First-principles data

Crystal, Space group, Theory, Result
WOTe7Cl5, Pcca, r2SCAN+rVV10, ⟨q_Bader⟩(W) 2.50 e; ⟨q_Bader⟩(O) -1.02 e; ⟨q_Bader⟩(Te) 0.21 e; ⟨q_Bader⟩(Cl) -0.59 e
monoclinic Sc4Ti2Ge3C3, No. 15, r2SCAN, electronic DOS at the Fermi energy 0.41 per eV per atom